{"formula": "tetragonal HfSiO4", "sg": "I41/amd", "case": "Al substitutional on Si next to an Al substitutional on Si", "xc": "DFT (r2SCAN)", "transition level above valence band (0/-2) [eV]": 0.28}
{"formula": "rhombohedral BiScTe3", "sg": "R3m", "case": "Bi-on-Te antisite defect, 3a (0, 0, 0.39)", "xc": "DD-RSH-CAM", "transition level above valence band (0/-1) [eV]": 0.00, "transition level below conduction band (0/-1) [eV]": 1.24}
{"formula": "rhombohedral YIrF6", "sg": "R-3", "case": "O substitutional on F", "xc": "r2SCAN with HSE06 band edges", "remark": "further charges may be stable", "transition level above valence band (0/-1) [eV]": 2.28, "transition level below conduction band (0/-1) [eV]": 2.22}
{"formula": "orthorhombic Sr3WN4", "sg": "Pmn21", "case": "W monovacancy", "xc": "hybrid DFT (HSE06)", "transition level above valence band (+4/+3) [eV]": 0.07, "transition level below conduction band (+4/+3) [eV]": 3.06, "transition level above valence band (+3/+2) [eV]": 0.51, "transition level below conduction band (+3/+2) [eV]": 2.62, "transition level above valence band (+2/+1) [eV]": 1.18, "transition level below conduction band (+2/+1) [eV]": 1.95}
{"formula": "MgBeSn2P4", "sg": "I-4", "case": "Sn vacancy, site 2d at 0 0.5 0.75", "xc": "hybrid DFT (HSE06)", "remark": "further charges may be stable", "transition level above valence band (+2/0) [eV]": 0.25, "transition level below conduction band (+2/0) [eV]": 1.62}
{"formula": "SrZr4(PO4)6", "sg": "R-3", "case": "interstitial H", "xc": "DD-RSH-CAM", "transition level above valence band (+1/-1) [eV]": 6.64, "transition level below conduction band (+1/-1) [eV]": 2.40}
{"formula": "tetragonal Zr2Pt2GaSb", "sg": "I-42d", "case": "Zr monovacancy", "xc": "r2SCAN with HSE06 band edges", "transition level above valence band (-2/-3) [eV]": 0.78, "transition level below conduction band (-2/-3) [eV]": 0.62, "transition level above valence band (-3/-4) [eV]": 0.95, "transition level below conduction band (-3/-4) [eV]": 0.45}
{"formula": "monoclinic HfZrO4", "sg": "Pc", "case": "La substitutional on Hf next to a Sr substitutional on Hf, ordered alloy phase", "xc": "PBE0", "remark": "the host may rearrange around La_Hf–Sr_Hf(+1)", "transition level above valence band (+1/0) [eV]": 1.04}
{"formula": "rhombohedral KZn2(BO3)Cl2", "sg": "R32", "case": "O monovacancy", "xc": "hybrid DFT (HSE06)", "remark": "further charges may be stable", "transition level above valence band (+2/0) [eV]": 2.35, "transition level below conduction band (+2/0) [eV]": 3.24}
{"formula": "alpha-quartz SiO2", "sg": "P3221", "case": "N on O's site next to interstitial Na", "xc": "PBE0", "transition level above valence band (+1/0) [eV]": 2.95}
{"formula": "rhombohedral ZnAlPSe", "sg": "R3m", "case": "Zn monovacancy", "xc": "r2SCAN with HSE06 band edges", "remark": "further charges may be stable", "transition level above valence band (-1/-2) [eV]": 1.50, "transition level below conduction band (-1/-2) [eV]": 1.41}
{"formula": "trigonal Rb2TbYO4", "sg": "P-3m1", "case": "Rb monovacancy", "xc": "DD-RSH-CAM", "remark": "further charges may be stable; 4f levels left out", "transition level above valence band (0/-1) [eV]": 1.79, "transition level below conduction band (0/-1) [eV]": 5.13}
{"formula": "anatase TiO2", "case": "Al substitutional on Ti next to a N substitutional on O", "xc": "DFT (r2SCAN)", "transition level above valence band (+4/+1) [eV]": 1.48, "transition level above valence band (+1/-2) [eV]": 1.57}
{"formula": "hexagonal K5AuP2", "sg": "P63/mmc", "case": "K self-interstitial", "xc": "r2SCAN+rVV10 with HSE06 band edges", "transition level above valence band (+1/0) [eV]": 1.19, "transition level below conduction band (+1/0) [eV]": 0.04}
{"formula": "monoclinic Bi2P4O13", "sg": "C2/c", "case": "F substitutional on O, Wyck. 8f, x/a = 0.11, y/b = 0.49, z/c = 0.39", "xc": "DD-RSH-CAM", "remark": "further charges may be stable", "transition level above valence band (+1/0) [eV]": 5.60, "transition level below conduction band (+1/0) [eV]": 2.60, "transition level above valence band (0/-1) [eV]": 5.86, "transition level below conduction band (0/-1) [eV]": 2.34}
{"formula": "Ag2SnSeS2", "sg": "Cmc21", "case": "Ag on Sn's site", "xc": "hybrid DFT (HSE06)", "transition level above valence band (+1/0) [eV]": 0.09, "transition level below conduction band (+1/0) [eV]": 0.95}
{"formula": "orthorhombic CdZnSe2", "sg": "Pmn21", "case": "In substitutional on Cd", "xc": "hybrid DFT (HSE06)", "transition level above valence band (+1/0) [eV]": 1.83, "transition level below conduction band (+1/0) [eV]": 0.02}
{"formula": "tetragonal Ga2GeSe", "sg": "I-42d", "case": "F substitutional on Se", "xc": "r2SCAN with HSE06 band edges", "remark": "further charges may be stable", "transition level above valence band (+1/-1) [eV]": 0.56, "transition level below conduction band (+1/-1) [eV]": 0.64}
{"formula": "Ag3AuSeS", "sg": "I213", "case": "Sr on Ag's site, site 12b at 0.86 0 0.25", "xc": "DD-RSH-CAM", "transition level above valence band (+1/0) [eV]": 1.04, "transition level below conduction band (+1/0) [eV]": 0.00}
{"formula": "trigonal Zn2SeS", "sg": "P3m1", "case": "S monovacancy", "xc": "hybrid DFT (HSE06)", "transition level above valence band (+2/0) [eV]": 1.31, "transition level below conduction band (+2/0) [eV]": 1.35}
{"formula": "scheelite-type DyNbO4", "case": "Nb self-interstitial", "xc": "DD-RSH-CAM", "remark": "4f levels left out", "transition level above valence band (+5/+3) [eV]": 3.50, "transition level below conduction band (+5/+3) [eV]": 3.12, "transition level above valence band (+3/+2) [eV]": 3.94, "transition level below conduction band (+3/+2) [eV]": 2.68, "transition level above valence band (+2/+1) [eV]": 4.07, "transition level below conduction band (+2/+1) [eV]": 2.55}
{"formula": "BaCu6Ge2S8", "sg": "Pbcm", "case": "La on Ba's site", "xc": "DD-RSH-CAM", "transition level above valence band (+1/-1) [eV]": 2.24, "transition level below conduction band (+1/-1) [eV]": 0.34}
{"formula": "reidite (ZrSiO4)", "sg": "I41/a", "case": "Cl on O's site", "xc": "r2SCAN with HSE06 band edges", "remark": "further charges may be stable", "transition level above valence band (+1/0) [eV]": 4.96, "transition level below conduction band (+1/0) [eV]": 1.02}
{"formula": "tetragonal ZnAs2", "sg": "P43212", "case": "S substitutional on As, 8b position, fractional coordinates 0.0, 0.98, 0.87", "xc": "hybrid DFT (HSE06)", "transition level above valence band (+1/0) [eV]": 1.23, "transition level below conduction band (+1/0) [eV]": 0.50, "transition level above valence band (0/-1) [eV]": 1.51, "transition level below conduction band (0/-1) [eV]": 0.22}